First-principles data

* SnO2 (I4/m): SevenNet-0+D3(BJ) (machine-learned potential) formation energy from the elements -1.69 eV atom⁻¹; vs experimental value: SnO2 (tetragonal, P42/mnm): formation enthalpy -577.63 kJ/mol (298 K)
* Rb2Cu2OSe (Amm2): r²SCAN+D3(BJ) formation energy from the elements -0.84 eV atom⁻¹
* monoclinic Ir-Ag-Co compound IrAg₂Co₃ (P2/m): LAK (remark: doubtful: it includes the strain energy of another functional's geometry) formation energy from the elements 0.32 eV atom⁻¹
* CaRh2 (Fd-3m): HSE06 formation energy from the elements -0.46 eV atom⁻¹
* rhombohedral As₂In₅Sb₃ (R3m): HSE06 formation energy from the elements -0.25 eV atom⁻¹
* monoclinic zirconium tin telluride (ZrSn₂Te₆) (C2/m): r²SCAN+D3(BJ) (remark: doubtful: it relaxed to a cell whose proportions differ from the given one's by over 8%) formation energy from the elements -0.41 eV atom⁻¹
* MoSi3C4 (Cm): HSE06 formation energy from the elements 0.15 eV atom⁻¹
* trigonal lutetium indium gallium nitride (LuIn₂GaN₄) (P3m1): PET-MAD-S 1.6 (machine-learned potential) formation energy from the elements -0.60 eV atom⁻¹
* cubic cerium tin oxide (CeSn₃O₈) (Pm3̄m): HSE06 formation energy from the elements -1.86 eV atom⁻¹
* InGa5P3As3 (P3m1): PBEsol formation energy from the elements -0.30 eV atom⁻¹
* Y6P3TeS2 (C2/m): PBEsol formation energy from the elements -1.84 eV atom⁻¹
* hexagonal Sc-Ni-Al compound ScNiAl (P6₃/mmc): TPSS (remark: doubtful: it includes the strain energy of another functional's geometry) formation energy from the elements -0.53 eV atom⁻¹
* rhombohedral Al₂As₄BGa (R3m): optB86b-vdW (remark: doubtful: it includes the strain energy of another functional's geometry) formation energy from the elements -0.17 eV atom⁻¹
* Ba2CuAgCd2S5 (Cm): PBEsol formation energy from the elements -1.07 eV atom⁻¹
* rhombohedral Ge₂MnSe₄ (R3̄m): rVV10 formation energy from the elements -0.32 eV atom⁻¹
* tetragonal C₂MoSiTa₂ (I4mm): MS0 formation energy from the elements 0.00 eV atom⁻¹
* LaYCd2 (Fm-3m): PBEsol formation energy from the elements -0.32 eV atom⁻¹
* Zn3S2Te (P3m1): PBEsol+D3(BJ) formation energy from the elements -0.55 eV atom⁻¹
* orthorhombic Ge₂OSb₂ (Cmc2₁): r2SCAN formation energy from the elements -0.27 eV atom⁻¹
* hexagonal barium strontium gallium silicide (BaSr₃Ga₄Si₄) (P6̄m2): GAM formation energy from the elements -0.16 eV atom⁻¹
* monoclinic yttrium scandium oxide (YSc₃O₈) (Cm): r2SCAN formation energy from the elements -3.15 eV atom⁻¹
* orthorhombic Ba₆Se₅Te₃Zr (Fmm2): PBEsol formation energy from the elements -1.76 eV atom⁻¹
* monoclinic SSe₂TeZn₄ (Cm): LDA (remark: doubtful: it includes the strain energy of another functional's geometry) formation energy from the elements -0.61 eV atom⁻¹
* rhombohedral Se₃SiSn (R3̄): AM05 formation energy from the elements -0.28 eV atom⁻¹
* HfTiSi (I4/mmm): MS0 formation energy from the elements -0.62 eV atom⁻¹
* rhombohedral calcium magnesium selenide (CaMgSe₂) (R3m): RPA@r²SCAN formation energy from the elements -1.80 eV atom⁻¹
* Be2ZnCdS4 (Pm): r2SCAN formation energy from the elements -1.02 eV atom⁻¹
* AlNiP (P63/mmc): r2SCAN formation energy from the elements -0.27 eV atom⁻¹
* cubic Mg-Pd-Al compound MgPd₂Al (Fm3̄m): r²SCAN-L formation energy from the elements -0.78 eV atom⁻¹
* triclinic As₂OS₂ (P1): PBEsol+D3(BJ) (remark: doubtful: it relaxed to a cell whose proportions differ from the given one's by over 8%) formation energy from the elements -0.52 eV atom⁻¹
* Sn5C3 (R3m): HSE06 formation energy from the elements 0.71 eV atom⁻¹
* monoclinic barium lithium silver phosphide (Ba₂LiAgP₂) (C2/m): AM05 (remark: doubtful: it includes the strain energy of another functional's geometry) formation energy from the elements -0.83 eV atom⁻¹